DFT results

a single Bi adatom on Os(0001)
functional: r2SCAN+rVV10
distance to the nearest Os atom (at its lowest site): 2.77 Å
height above the clean surface's outermost atom (at its lowest site): 2.26 Å
Bader charge (at its lowest site): 0.37 e
magnitude of its Hirshfeld spin moment (at its lowest site): 0.00 μB
energy in the hcp hollow less that in the fcc hollow: -0.050 eV